DFT results

Q: What does SevenNet-0+D3(BJ) (machine-learned potential) give for MgCdZn2Si2O8 (Pm)?
A: The mean atomic volume is 10 Å3/atom.